Simulation summary

1. ScZr8, (10-10) slab, t_film ≈ 7 Å, surface ∥ parent {11-20}_hex, Hf replacing the outermost Zr: r²SCAN work function 4.2 eV
2. Ra2PdO3 (010) surface (Immm), 8.2 Å thick: DFT-LDA work function 3.0 eV